Computed values

- PdSe (001) (P42/mbc)/Si (100) (Fd-3m) interface: r2SCAN+rVV10 with HSE06 band edges VBM of PdSe relative to Si -0.346 eV, CBM of PdSe relative to Si -0.554 eV